Computed values

compound	system	method	remark	result
Ga dangling bond with three N back-bonds plus an added S atom near the interface between SiO2 and the polar faces of GaN	at a depth of 0.7 Å in GaN, measured from interface 1 between its Ga face (0001) and SiO2	HISS	one site in one model; a metastable level in HSE06; a lower structure may be missing; the passivant also bonds to other atoms; the same calculation in HSE06 missed its lab check	trap energy E_T − E_V for the +2/+1 transition, with respect to the GaN valence band 0.19 eV; trap energy E_T − E_V for the +1/0 transition, with respect to the GaN valence band 2.60 eV; trap energy E_T − E_V for the 0/-1 transition, with respect to the GaN valence band 2.17 eV
N vacancy near the Si3N4/GaN interface, polar faces of GaN	5.1 Å inside the a-Si3N4 layer, measured from interface 1 with the Ga-face (0001) of GaN	TASK	one site in one model; one charge is only metastable; the glass itself may hold the carrier; includes a wider rearrangement of the stack; the carrier is trapped on other atoms nearby; the same calculation in HSE06 missed its lab check	trap energy E_T − E_V for the +2/+1 transition, with respect to the GaN valence band 0.07 eV